Computed values

HSE06 on r2SCAN geometries gives an In atom (bonded to 4 O; 3.98 Å from the defect) at interstitial H (charge +1; as a hydroxyl; nearest metals Zn at 2.4 Å, Ga at 2.5 Å, Zn at 2.7 Å, Zn at 3.3 Å and Zn at 3.3 Å) in underdense amorphous InGaZnO$_{4}$ of density 4.75 g/cm³ (remark: such values missed their lab check, which had only other elements; a learned potential made the glass; includes a lasting rearrangement of the glass) a ¹¹⁵In C_Q of -95 MHz. HSE06 on r2SCAN+rVV10 geometries predicts that monoclinic (P21/c) HfO2 (clamped to the polar phase's (011) plane at -3% biaxial strain, in its own lowest orientation) (remark: not checked against measurements) has a computed band gap E$_{g}$ of 5.91 eV. detailed balance with unit sticking on optB88-vdW//rev-vdW-DF2 predicts that SiH2I2 adsorbed on Si-terminated HfSi(210) (axes b < c < a) (remark: the same calculation in rev-vdW-DF2 missed its lab check on binding energies; some starts fell apart, so it may be short-lived) has a log10 k$_{des}$ (s⁻¹) at 200 °C of -3.7, a log10 k$_{des}$ (s⁻¹) at 300 °C of 0.0 and a log10 k$_{des}$ (s⁻¹) at 400 °C of 2.5. PBEsol gives the band of the rock of CH3 bonded to Si (mixed with the bend of OH bonded to Si; antisymmetric Si-C stretch of CH3 bonded to Si; the highest in wavenumber of 3 such; 11 modes per cell) on amorphous SiO$_{2}$ slab terminated with 2.1 O-Si(CH3)3 and 2.1 OH per nm² of surface (simulation cell of 1.5 nm²) (remark: not checked against measurements; one small patch, and a learned potential made the glass; rough, from few k-points) a sum of the two in-plane components of the infrared intensity per cell of 1200 km/mol. harmonic transition-state theory on optB88-vdW//rev-vdW-DF2 gives the reaction MoF6* + H* → MoF5* + HF* on Si-terminated Mo3Si(110) (remark: the same calculation in rev-vdW-DF2 missed its lab check on barriers) a log10(k$_{f}$/s⁻¹) at 200 °C, per site at unit coverages of -3.0, a log10(k$_{f}$/s⁻¹) at 300 °C, per site at unit coverages of -0.2, a log10(k$_{f}$/s⁻¹) at 400 °C, per site at unit coverages of 1.8 and a base-10 logarithm of the per-site reverse rate constant in s⁻¹ at 300 °C and unit coverages of -0.4. r2SCAN gives magnesium-doped HfO$_{2}$ in the polar Pca2_1 phase, Mg on 9.38% of cation sites with compensating V_O on 4.69% of O sites (fully relaxed, one Hf$_{29}$Mg$_{3}$O$_{61}$ special quasirandom structure (SQS), single-domain, x_1 along the long axis and x_3 along P, with P referenced to fluorite) (remark: not checked against measurements; uncertain, as one strain is very soft) a piezo coefficient d31 of 0.5 pm/V, a piezo coefficient d32 of -2.0 pm/V, a piezo coefficient d15 of 2.0 pm/V and a piezo coefficient d24 of 13.8 pm/V. r2SCAN+rVV10 predicts that the reaction Si-O + H2O → Si-OH + H-O of one molecule with one Si-O bond in Zn$_{2}$SiO$_{4}$ with an amorphous structure (at one 1.66 Å bond picked as typical, with the attacked Si bonded to 4 O, and the leaving O to 2 Si and 1 Zn at angles of 120° and 121° to the bond, at the transition state) (remark: a learned potential made the glass; other bonds change too; the highest of 2 saddles) has a Si···O separation of the attacked centre and the leaving atom of 2.48 Å, a Si–O distance (attacked atom to the molecule's O) of 1.67 Å, a distance d(O–H) between the molecule's O and the H being transferred of 0.98 Å and a leaving O–transferred H separation of 2.04 Å. HSE06 on r2SCAN geometries predicts that Cr substituting for Ga at the As core of a 90° Shockley partial in gallium arsenide (GaAs) in F-43m (Burgers vector 1/6⟨112⟩, line along ⟨110⟩, glide plane (111), core structure: glide set, with the double-period reconstruction, one defect per 16.0 Å of line) (remark: not checked against measurements) has a ground-state charge of the core-segregated defect with E$_{F}$ at the middle of the band gap of -1 e, a thermodynamically stable defect charge state in bulk, midgap Fermi level of -1 e, a charge transition level ε(+1/0) in the bulk, relative to the VBM of 0.09 eV and a charge transition level ε(0/-1) in the bulk, relative to the VBM of 0.62 eV. HSE06 predicts that Fe on Al's site in alpha-Al2O3 in R-3c (net spin 5 μB at charge 0 and 4 μB at charge -1) (remark: such values missed their lab check) has a structural relaxation energy of the q = 0 state from the atomic positions of the q = -1 state of 1.13 eV, a S$_{HR}$ in charge state 0, from the geometry of charge state -1 of 13, an effective phonon energy ħΩ in charge state 0, along the 0/-1 configuration coordinate of 76 meV, a structural relaxation energy of the q = -1 state from the atomic positions of the q = 0 state of 1.13 eV, a S$_{HR}$ in charge state -1, from the geometry of charge state 0 of 13 and an effective phonon energy ħΩ in charge state -1, along the 0/-1 configuration coordinate of 74 meV. r2SCAN gives a Zn atom (bonded to 4 O; 3.45 Å from the defect) at interstitial H (charge -1; as H on metal; nearest metals Ga at 1.6 Å, Zn at 2.0 Å, Zn at 2.1 Å, Zn at 3.2 Å and Zn at 3.3 Å) in amorphous indium gallium zinc oxide with an atomic ratio of In:Ga:Zn = 1:3:6 (remark: such values missed their lab check; a learned potential made the glass; usually not the lowest form at this charge) a ⁶⁷Zn quadrupolar coupling constant C_Q of -13.3 MHz and an electric-field-gradient (EFG) asymmetry η of 0.86. PBEsol on rescaled r2SCAN geometries gives an isolated [010] wire in vacuum, 0.85 nm in diameter, of titanium monosilicide (TiSi) in Pnma (periodic Ti$_{7}$Si$_{7}$ cell of 14 atoms, current parallel to the wire, at 300 K) (remark: not checked against measurements) a ballistic conductance at E − E$_{F}$ = -0.2 eV of 3.30 G₀, a ballistic conductance at E − E$_{F}$ = -0.1 eV of 3.23 G₀, a ballistic conductance at E − E$_{F}$ = +0.1 eV of 3.88 G₀ and a ballistic conductance at E − E$_{F}$ = +0.2 eV of 2.21 G₀. r2SCAN on HSE06 geometries predicts that Fe on In's site in bixbyite In2O3 in Ia-3 (charge +2, spin 3/2, on the In site with 6 O at a mean 2.18 Å, about S6 symmetry, nucleus: In with 6 O at 2.13 to 2.23 Å, 6.35 Å from the atom with the most spin, mean of 6 alike) (remark: the isotropic part lacks core polarization) has an A$_{iso}$(¹¹⁵In) of 0.34 MHz and an axial hyperfine parameter b for indium-115 (with A∥ = a + 2b) of 0.07 MHz. PBEsol on r2SCAN geometries predicts that glide on (111) with slip vector 1/6[11-2] in germanium (Ge) in Fd-3m (glide set, ε$_{∥}$ = +2% (biaxial, in the slip plane, tension positive)) (remark: not checked against measurements) has an unstable stacking energy, atoms relaxed only perpendicular to the fault plane of 1369 mJ/m² and a γ-surface energy at the full slip vector, atoms relaxed only perpendicular to the slip plane of 81.0 mJ/m². PBEsol ΔSCF on r2SCAN+rVV10 geometries gives a C atom (in C3H5O; bonded to 2 H and 2 C) of reacted EtCOOH (split into C3H5O (on Ni and Si) and OH (on Si)) on clean NiSi(010) (Pnma setting, b the shortest axis) (surface concentration Γ = 0.89 nm⁻²) (remark: not checked against measurements; the thin slab distorts; the surface is metastable, as it has a lower form; other products may be lower) a core-level C 1s binding-energy shift (relative to C bonded to 2 H and 2 C in gaseous EtCOOH, after adding the adsorbate-free surface's work function) of -2.33 eV. r2SCAN+rVV10//rev-vdW-DF2 gives the CH$_{2}$CCH$_{2}$ + O → CH$_{2}$CCH + OH reaction with all species adsorbed on Mo(321) (remark: not checked against measurements) a ΔE of reaction with adsorbates at infinite separation of 0.02 eV. r2SCAN+rVV10 on r2SCAN geometries predicts that decohesion at a (111) layer of tungsten atoms substituting for aluminum in aluminum (Al) in Fm-3m (3.63 W atoms/nm² (1 per 4 primitive surface cells), charge-neutral supercell, cleaved between atomic layers 2.30 Å apart) (remark: not checked against measurements) has a change in work of separation per W solute atom vs. the undoped crystal, without surface relaxation of 0.82 eV, a σ$_{max}$ of the rigid traction–separation curve (estimated at the r²SCAN peak position) of 17.4 GPa and a relative change in peak traction compared with the pure crystal, estimated at the r2SCAN peak opening of 24.6 %.